Hg3Zn2STe4 (R3m) by PET-OMAD-S (machine-learned potential) → bulk modulus 45 GPa
ordered AlSe0.5S0.5 (P21/m), at the lattice parameters of Ga2SeS by rev-vdW-DF2 → bulk modulus 35 GPa